Simulation summary

Formula	Space group	Method	Result
Pb2Cs2S3	I2_13	r²SCAN	density 4.31 g/cm³; cohesive energy of the solid 3.21 eV atom⁻¹
VTcBC	Cmcm	r²SCAN	density 7.53 g/cm³; formation energy with respect to competing phases 3 meV per atom; cohesive energy of the solid 6.70 eV atom⁻¹; electronic density of states at the Fermi level N(EF) 0.42 per eV per atom